Calculated properties

At the r²SCAN+rVV10 level, the reaction O-H* + GeMe4 → O-GeMe3* + CH4 (first ligand exchange) on α-cristobalite SiO2(101) with 4.9 single silanols per nm² (1.63 nm² cell) shows a length of the new Ge-O bond in the product of 1.83 Å. According to transition-state theory on rev-vdW-DF2//r²SCAN+rVV10, the reaction Ru(EtCp)2 → C14H17Ru* + H* (by C-H scission; Ru(EtCp)2 = bis(ethylcyclopentadienyl)ruthenium) at a full inhibitor layer of aniline (bound by aniline → C6H6N* + ½ H2; 1.9 per nm²), less one molecule per cell, on clean (0001) surface of ruthenium (1.57 nm² cell, gas at 10 Pa) (remark: not checked against measurements; assumes that the H is carried off; with estimated vibrations) has a log10 of the net rate per site in s⁻¹, ignoring competing reactions (150 °C) of 4.2, a log10 of the net rate per site in s⁻¹, ignoring competing reactions (250 °C) of 4.1 and a log10 of the net rate per site in s⁻¹, ignoring competing reactions (350 °C) of 4.1. At the transition-state theory on r²SCAN+rVV10 level, the etch step *WOF + *F → WOF2(g) (the W is an adatom, and takes F from the terrace) on W(110) whose terrace holds 3.5 F atoms per nm² (1.13 nm² cell) (remark: not checked against measurements; the products lie above the transition state) shows a log10 of the rate constant of crossing the barrier in s⁻¹ (25 °C) of 0.4, a log10 of the rate constant of crossing the barrier in s⁻¹ (250 °C) of 5.8 and a log10 of the rate constant of crossing the barrier in s⁻¹ (600 °C) of 8.6. At the ωB97M-V//r²SCAN+rVV10 level, the reaction OH* + MeSO3H → O3SMe* + H2O (surface group's replacement) on (0001)-oriented α-Al2O3 with a hydroxylated surface, 15.3 bridge-bonded OH per nm² (1.37 nm² cell) (remark: not checked against measurements) shows an adsorption energy before reaction (negative if bound) of -0.99 eV and a reaction energy (from the separated reactants to the separated products) of -0.78 eV. At the r²SCAN+rVV10 level, a gain peak (mostly the Si-H stretch of SiH bonded to two Si and Sn) in the infrared difference spectrum (after less before, reacting groups only, field normal to the surface, 20 cm-1 line width) of the step SiH4(g) → SiH3* + H* (at the two atoms of one dimer (bare Si and bare Sn)) on bare Si(001)-2×1 (2.4 nm² cell) (remark: the product may have lower forms) shows a harmonic wavenumber of 2161 cm-1. At the HSE06 on r²SCAN geometries level, S solute atom at an C lattice site, coherent TB on (111), in SiC (F-43m) (a rotation twin, charge 0) (remark: not checked against measurements; the reference site may not be converged; the charge may not stay on the guest) shows a segregation energy (on the site nearest the fault plane, negative if bound) of 0.458 eV and a segregation energy (on the lowest site near the fault, negative if bound) of 0.174 eV. At the DFT-HSE06 level, substitutional C on the N site (CN) in Si2N2O (Cmc21) (charge 0, spin 1/2, about C1 symmetry, nucleus: O with 2 Si at 1.62 to 1.63 Å, 2.82 Å from the atom with the most spin) shows a net p spin on the atom (in its PAW sphere) of 0.015 electrons. According to DFT (LDA), zincblende AlN with 4.17% Er cation substitution (stress-free, one quasi-random Al46Er2N48 cell) (remark: not checked against measurements) has an energy relative to the wurtzite phase of 51.7 meV per formula unit. According to ωB97M(2)//PBE0-D3(BJ), the gas-phase reaction Ba(iPr-fmd)2 → Ba(iPr-fmd) + iPr-fmd (iPr-fmd: N,N'-diisopropylformamidinato) (remark: not checked against measurements) has a bond dissociation enthalpy at 298 K of 403.4 kJ/mol. According to LAK on r²SCAN geometries, an O atom (bonded to 2 In and 1 Ga; 3.18 Å from the defect) at interstitial H (charge +1; as a hydroxyl; nearest metals Zn at 2.4 Å, Zn at 2.4 Å, In at 2.7 Å, In at 3.4 Å and Ga at 3.5 Å) in amorphous oxide with a metal composition of In:Ga:Zn = 2:2:1 (remark: such values missed their lab check; a learned potential made the glass) has a quadrupole coupling C_Q of ¹⁷O of 4.19 MHz. At the PBEsol on rescaled r²SCAN geometries level, a pair of substitutional W and Cl atoms on the Cu sublattice of Cu (Fm-3m) (108-site supercell, 2.47 Å apart, on lattice sites 2.53 Å apart, sharing 4 host neighbours) (remark: the same calculation in r2SCAN missed its lab check on indium's pairs in Cu and Ag) shows a binding energy (positive if they attract) of -0.026 eV. According to CCSD(T)//ωB97X-D3(BJ), the gas-phase ion-pair dissociation e⁻ + C2F3Cl → C2F3⁺ + Cl⁻ + e⁻ (parent molecule: chlorotrifluoroethylene) (remark: not checked against measurements; a ground state's spin is unsure) has a thermochemical threshold energy at 0 K of 10.71 eV. According to r²SCAN+rVV10, trimethylgallium (TMGa) on clean Ta(110) (coverage 0.81 per nm², intact) (remark: at best metastable, as a reacted form is lower in r2SCAN+rVV10) has a net Bader charge on the adsorbate of -0.81 e and a work function change on adsorption of -0.64 eV. According to binary-encounter-Bethe (BEB) theory on Hartree-Fock orbitals with an ωB97M-V threshold, gaseous SbOCl2 (name: dichlorooxoantimony) (remark: not checked against measurements) has an electron-impact ionization rate coefficient (Maxwellian electrons, kT = 2 eV) of 1.7e-16 m³/s, an electron-impact ionization rate coefficient (Maxwellian electrons, kT = 3 eV) of 1.7e-15 m³/s, an electron-impact ionization rate coefficient (Maxwellian electrons, kT = 5 eV) of 1.3e-14 m³/s and an electron-impact ionization rate coefficient (Maxwellian electrons, kT = 10 eV) of 7.2e-14 m³/s. According to RPBE//rev-vdW-DF2, CH3CN(a) → CH2CN(a) + H(a) on the Si-terminated (111) face of CoSi2 has an activation barrier from the adsorbed reactant of 1.59 eV and an energy of the transition state relative to the gas-phase reactant of 1.19 eV. According to r²SCAN with half a core hole, an O atom (neighbours Ga at 1.84 Å (which has 4 O), Ga at 1.86 Å (4 O), Zn at 2.22 Å (5 O)) in amorphous InGaZnO4 with a low mass density of 5.53 g cm⁻³ (defect-free, quenched sample 1, 1 eV broadening, energy scale calibrated to ZnO's measured peak) (remark: such values missed their lab check; a learned potential made the glass) has an onset of the O K-edge absorption (where the cross-section reaches 0.25 Mb) of 532.40 eV, a centroid of the O K-edge absorption (over 528 to 548 eV) of 538.83 eV, a peak energy of the O K-edge absorption (1st of 4 peaks) of 535.3 eV, a peak energy of the O K-edge absorption (2nd of 4 peaks) of 537.4 eV, a peak energy of the O K-edge absorption (3rd of 4 peaks) of 539.6 eV and a peak energy of the O K-edge absorption (4th of 4 peaks) of 545.8 eV. At the HSE06 on r²SCAN geometries level, Zn interstitial in a-Al3O3N (Fermi level at mid-gap) (remark: not checked against measurements; a learned potential made the glass) shows a most stable charge state of 2 e. According to DFT-HSE06, substitutional As on the Hf site (AsHf) in baddeleyite-type HfO2 (charge 0, spin 1/2, about C1 symmetry, nucleus: O with 1 As at 1.80 Å and 2 Hf at 2.16 to 2.21 Å, 1.8 Å from the atom with the most spin) (remark: this charge is never the stable one) has an isotropic ¹⁷O hyperfine coupling a of -43.9 MHz, an axial ¹⁷O hyperfine coupling b (A∥ = a + 2b) of -17.0 MHz, a quadrupole coupling eQVzz/h of ¹⁷O of -7.25 MHz, a field-gradient asymmetry η of 0.27, a net spin on the atom (in its Voronoi cell) of 0.098 electrons and a net s spin on the atom (in its PAW sphere) of 0.006 electrons. At the optB88-vdW//rev-vdW-DF2 level, the elementary step MoNBr* → MoN* + Br* on β-Mo2N(001) (Mo/N termination) (remark: this method puts whole depositions too far uphill) shows a reaction energy (each species adsorbed separately) of 0.42 eV. At the DD-r²SCAN level, substitutional Os on the Si site (OsSi) in β-Si3N4 (net spin 1 μB at charge -5 and 0 μB at charge -6) (remark: an unsure charge correction; such values missed their lab check) shows a relaxation energy (charge -5, from the geometry of charge -6) of 0.67 eV, a Huang Rhys factor (charge -5, from the geometry of charge -6) of 11, an effective phonon energy (charge -5, along the -5/-6 configuration coordinate) of 51 meV, a relaxation energy (charge -6, from the geometry of charge -5) of 0.66 eV, a Huang Rhys factor (charge -6, from the geometry of charge -5) of 10 and an effective phonon energy (charge -6, along the -5/-6 configuration coordinate) of 52 meV. At the ωB97M-V//ωB97X-D3(BJ) level, bond cleavage in gaseous GeH2Br⁻ yielding GeH2⁻ and a neutral Br atom (remark: not checked against measurements) shows a dissociation energy at 0 K of 3.75 eV. At the HSE06 on r²SCAN geometries level, a Ga atom (bonded to 4 O; 3.20 Å from the defect) at an O vacancy holding two H (charge +2; as one H on metal and a hydroxyl; the missing O was bonded to 2 In and 1 Zn; nearest metals In at 1.9 Å, Zn at 2.3 Å, In at 2.6 Å, Ga at 2.9 Å and Ga at 3.3 Å) in amorphous In-Ga-Zn oxide (In:Ga:Zn = 3:2:1) (remark: such values missed their lab check; a learned potential made the glass) shows a quadrupole coupling C_Q of ⁷¹Ga of -11.8 MHz. At the PBE0-D3(BJ)//ωB97X-D3(BJ) level, the gas-phase dissociative electron attachment e⁻ + Sn(CH2Ph)Cl3 → SnCl3⁻ + CH2Ph (remark: not checked against measurements) shows a thermochemical threshold energy at 0 K of -1.69 eV. At the DFT-r2SCAN level, a metal with a share of the trapped electrons at an O vacancy holding one H (charge -1; with two electrons trapped on metals) in amorphous indium-zinc oxide (1:2 In:Zn) (remark: such values missed their lab check, which had only other elements; a learned potential made the glass; most sites may ionize in a larger cell; most sites are probably less stable than at charge +1) shows a size of the quadrupole coupling C_Q of ¹¹⁵In (mean over 7 sites where that is In) of 256 MHz, a size of the quadrupole coupling C_Q of ¹¹⁵In (lowest of 7 sites where that is In) of 219 MHz, a size of the quadrupole coupling C_Q of ¹¹⁵In (highest of 7 sites where that is In) of 276 MHz and a scatter (1σ) of the size of the quadrupole coupling C_Q of ¹¹⁵In (over 7 sites where that is In) of 21 MHz. According to transition-state theory on r²SCAN+rVV10 (no better than guessing on published processes), the initial uptake of MoOF4 with no inhibitor on bare TiN(100) versus amorphous SiO2 with 4.1 OH per nm² (precursor at 10 Pa) (remark: this method missed its lab check on sticking probabilities; first steps on ideal surfaces, not a film's selectivity; one patch of a glass that a learned potential made; the slab has a lower form; this approach missed its lab check on selectivity; uptake on TiN(100) may be too high) has a log10 of the uptake rate on TiN(100) over that on SiO2 (250 °C) of 0.0, a log10 of the uptake rate on TiN(100) over that on SiO2 (400 °C) of 0.5 and a log10 of the uptake rate on TiN(100) over that on SiO2 (550 °C) of 1.1. According to r²SCAN with semicore states, an O atom (bonded to 3 In and 1 Ga at 2.10 to 2.20 Å) in amorphous In-Ga oxide (In:Ga = 3:1) (defect-free, quenched sample 4) (remark: such values missed their lab check; a learned potential made the glass) has a quadrupole coupling C_Q of ¹⁷O of 2.31 MHz. According to DFT-PBEsol, defective SrTiO3 (perovskite, 8 f.u. cell, 1 Ti vacancy + 2 O vacancies) (lowest arrangement found, stress-free, space group P1, pseudocubic axes a ≤ b ≤ c) (remark: the same calculation in PBEsol on the r2SCAN+rVV10 structure missed its lab check) has an optical permittivity along a of 5.38, an optical permittivity along b of 5.37 and an optical permittivity along c of 5.31. At the HSE06 on r²SCAN geometries level, an O atom (bonded to 3 In and 1 Ga; 2.83 Å from the defect) at interstitial H (charge -1; as a hydroxyl; nearest metals In at 2.6 Å, Ga at 2.7 Å, In at 2.7 Å, In at 3.1 Å and Zn at 3.2 Å) in amorphous oxide with a metal composition of In:Ga:Zn = 10:1:1 (remark: such values missed their lab check; a learned potential made the glass; metals trap two of the electrons, and in HSE06 such forms are almost never as stable as charge +1; includes a lasting rearrangement of the glass) shows a quadrupole coupling C_Q of ¹⁷O of -2.44 MHz. At the PBEsol (partly with r²SCAN force constants) + T-matrix and Boltzmann transport level, interstitial Li in wurtzite ZnO (P63mc) (charge +1, no free-carrier scattering, 1e20 defects/cm³, averaged over directions) (remark: the same calculation in r2SCAN missed its lab check on dopants that give free carriers; the defect's scattering is probably a little low) shows a reduction of the lattice thermal conductivity at 300 K of 22 % and an added thermal resistivity at 300 K of 6.1 m K/kW. At the r²SCAN+rVV10 level, one V atom on free-standing pristine monolayer 1H-MoS2 (remark: not checked against measurements; assumes that the spin changes freely) shows a barrier to pass through the sheet from where it lands of 2.54 eV. At the r²SCAN-D4/SMD//B3LYP-D4 level, the aqueous-phase reaction of the F⁻ ion with the hydrogen-terminated Si10 cage that cleaves the SiF2-Si bond at an edge site representing the (100) surface (3 further explicit waters, etchant at 1 mol/L, associative path) (remark: this method missed its lab check; no saddle was found, so a constrained structure stands in for it; in ωB97M-V/SMD it lies below a neighboring minimum, so is no barrier from that side) shows a Gibbs energy of the first transition state relative to the separated reactants (Si-F forms, 25 °C) of 28.5 kJ/mol. At the HSE06 on r²SCAN geometries level, an O atom (bonded to 2 In and 2 Ga; 3.68 Å from the defect) at an O vacancy holding one H (charge -1; as H on metal; the missing O was bonded to 1 In and 2 Ga; nearest metals Ga at 1.4 Å, In at 1.9 Å, Ga at 2.1 Å, In at 3.4 Å and Ga at 3.5 Å) in amorphous oxide with a metal composition of In:Ga:Zn = 1:4:1 (remark: such values missed their lab check; a learned potential made the glass; metals trap two of the electrons, and in HSE06 such forms are almost never as stable as charge +1) shows a quadrupole coupling C_Q of ¹⁷O of 2.95 MHz.